Simulation summary

We ran HSE on La$_5$AgS$_8$ in I$\bar{4}$, tetragonal and found that its calculated minimum vertical band gap is 2.828 eV. We ran HSE on Rb2TaNbO6 in R3m and found that its calculated minimum vertical band gap is 3.446 eV. We ran r²SCAN on MgHgZn$_3$S$_5$ in R3m, rhombohedral (in the CdHgZn$_3$S$_5$ lattice) and found that its calculated minimum vertical band gap is 1.330 eV. When ScAlN$_2$ in R$\bar{3}$m, rhombohedral (uniaxial strain ∥ [11$\bar{2}$0]: -1.6%) is calculated with GGA-PBEsol, the calculated minimum vertical band gap is 2.485 eV. When SnPbBe$_2$SeTe$_3$ in Pm, monoclinic is calculated with r2SCAN+rVV10, the calculated minimum vertical band gap is 1.112 eV. We ran HSE on lithium zinc phosphate (LiZnPO$_4$) in I$\bar{4}$, tetragonal (+1% [100] uniaxial strain, lateral dimensions fixed) and found that its calculated minimum vertical band gap is 7.104 eV. When MgZn4Se3Te2 in R3m is calculated with B3LYP, the calculated minimum vertical band gap is 1.781 eV. When CsNaSe in P$\bar{6}$m2, hexagonal is calculated with DD-PBE0, the calculated minimum vertical band gap is 3.175 eV. We ran HSE06+D3(BJ) on HfZrTiS₆ in Cm, no. 8 and found that its calculated minimum vertical band gap is 1.350 eV. When AgLi$_2$LaP$_2$ in P$\bar{3}$m1, trigonal (uniaxial strain ∥ [0001]: +3%) is calculated with PBEsol+D3(BJ) (remark: doubtful: the gap is so narrow that the bands may be crossed or inverted), the calculated minimum vertical band gap is 0.064 eV. We ran HSE on Cd$_3$Hg$_2$S$_5$ in I$\bar{4}$m2, tetragonal and found that its calculated minimum vertical band gap is 1.379 eV. We ran vdW-DF3-opt1 on beryllium oxide (BeO) in F$\bar{4}$3m, cubic (under 8 GPa) and found that its calculated minimum vertical band gap is 8.045 eV. In experiments on BeO (P63mc) at ambient pressure, the band gap is 10.6 eV. We ran B3PW91 on BaTiF6 in R-3m (+2.4% uniaxial strain along [11-20], other dimensions held) and found that its calculated minimum vertical band gap is 6.973 eV. When boron monoselenide (BSe) in R$\bar{3}$m, rhombohedral (+0.8% biaxial strain parallel to (0001)) is calculated with rev-vdW-DF2, the calculated minimum vertical band gap is 2.817 eV. When Tl3NbS4 in I-43m is calculated with HSE, the calculated minimum vertical band gap is 3.277 eV. When it is measured, the optical gap is 2.5 eV (optical transmittance edge). When Sr$_2$PtSe in R$\bar{3}$m, rhombohedral is calculated with HSE, the calculated minimum vertical band gap is 1.892 eV.